Calculations on Ge2 Ir1 Sr1 (space group R-3m, #166) (+0.75% biaxial strain parallel to (0001)) with LDA yield a density of states within about 0.2 eV of the Fermi level of 0.591 states/eV per atom, a mean Fermi velocity of 4.157 10⁵ m/s, an energy relative to the unstrained cell of 1.533 meV/atom and a mean in-plane stress, positive in tension of 1.759 GPa.